Simulation summary

formula & space group & functional & bulk elastic modulus [GPa] \\
\hline
ordered CdS₀.₂₅Se₀.₅Te₀.₂₅ & No. 115 & Stillinger-Weber (force field) & 51 \\
ordered CaIn₀.₅Ga₀.₅N & No. 99 & PET-OMat-S (machine-learned potential) & 73 \\
MgSnN₂ & No. 156 & DFT (r2SCAN) & 129 \\
CaInLiS3 & C2/m & PET-MAD-S 1.6 (machine-learned potential) & 61 \\
TiRuAs & No. 189 & DFT-PBEsol & 213 \\
Ti2Ta4CN5 & P3m1 & PET-OMat-S (machine-learned potential) & 292 \\
ZnTiF₆ & No. 225 & DFT-PBEsol & 92 \\
TaZrV₂N₄ & No. 25 & DFT-PBEsol & 311 \\
GaBr2I & C2/m & DFT (LDA) & 11 \\
CaAgSb & P63mc & PET-OMAD-S (machine-learned potential) & 56 \\
Sc₃InO₄Cl₂Br₂ & No. 42 & HSE06+D3(BJ) & 42 \\
MgY₂GeN₄ & No. 121 & DFT-PBEsol & 118 \\
BaNi₂Si₂N & No. 139 & DFT-PBEsol & 129 \\
LiTaRuGe & No. 216 & DFT-PBEsol & 191 \\
Ca₃MgSe₄ & No. 44 & MACE-MPA-0 (machine-learned potential) & 41 \\
Cd3Au3Ag2 & C2/m & MACE-MPA-0 (machine-learned potential) & 85 \\
Al₄BAs₅ & No. 160 & GFN1-xTB (tight binding) & 79 \\
HfS₂Br₂ & No. 2 & rVV10 & 25 \\
HfMo₂Si₂C₅ & No. 160 & PET-OMat-S (machine-learned potential) & 187 \\
Cu₂AuAg₆Sn₃ & No. 12 & DFT (r2SCAN) & 98 \\
LuPdCuSn & No. 216 & PET-MAD-S 1.6 (machine-learned potential) & 106 \\
MgPbP₂ & No. 122 & GAM & 48 \\
BeZn3S2Te2 & Amm2 & DFT-PBEsol & 64 \\
YScIn₂N₄ & No. 12 & MACE-MPA-0 (machine-learned potential) & 140 \\
Nb₃W₂Mo₂ & No. 166 & DFT-PBEsol & 251 \\
BaSr₅Ga₆ & No. 8 & DFT-PBEsol & 25 \\
Sc₈Si₃C₃ & No. 5 & DFT-PBEsol & 72 \\
K₅AgO₂S & No. 123 & hybrid DFT (HSE06) & 26 \\
AgSnBi & F-43m & DFT-PBEsol & 65 \\
CaAuHg3 & I4mm & PET-OMat-S (machine-learned potential) & 36 \\
Hf₂TiSSe₅ & No. 156 & rVV10 & 37 \\
In₃Al₃P₅As & No. 156 & PET-OMAD-S (machine-learned potential) & 71 \\